Calculated properties

* wurtzite GaAs: the RPA on a second structure type (on r²SCAN's orbitals) RPA relative energy of the rock-salt structure 395 meV atom⁻¹